First-principles data

compound & system & theory & remark & initial-state O 1s binding-energy shift (relative to its element's mean in the defect-free film) [eV] & initial-state O 1s binding-energy shift (relative to the same atom without the defect) [eV] \\
\hline
amorphous InGaZnO4 of low density (5.53 g/cm³) & O atom (bonded to 1 In and 2 Zn; 2.43 Å from the defect) at interstitial H (charge -1; as a hydroxyl; nearest metals Zn at 2.5 Å, Zn at 2.5 Å, Zn at 2.7 Å, Zn at 3.2 Å and Zn at 3.6 Å) & r2SCAN & not checked against measurements; a learned potential made the glass; it may ionize in a larger cell; metals trap two of the electrons, and in HSE06 such forms are almost never as stable as charge +1; includes a lasting rearrangement of the glass; without the cell's charged background, about 0.2 eV higher per unit of positive charge; with the core hole its sign may differ & -0.42 & -0.28 \\